Calculated properties

r2SCAN+rVV10 run on Pnma Co2Si(100) on I-42d CuAlSe2(101) (remark: this method failed a lab check: work of separation) finished: ideal work of separation = 1.96 J m⁻²
HSE06+SOC run on Hg0.5625Mg0.4375Se0.1875Te0.8125/CdTe on CdTe(110) finished: conduction band offset ΔE_c (positive if lower in Hg0.5625Mg0.4375Se0.1875Te0.8125) = 0.493 eV, valence band offset ΔE_v (positive if lower in CdTe) = -0.045 eV, computed bandgap of Hg0.5625Mg0.4375Se0.1875Te0.8125 = 0.818 eV, computed bandgap of CdTe = 1.266 eV
r2SCAN with HSE06 band edges run on Si(111)/C49-TiSi2 interface, with S segregation (remark: this method failed its lab check) finished: electron injection barrier = 0.45 eV, hole injection barrier = 0.67 eV
r2SCAN+rVV10 with HSE06 band edges run on F-43m BN(100) on R-3m TlBiS2(01-12) finished: valence band offset ΔE_v (positive if lower in TlBiS2) = -3.60 eV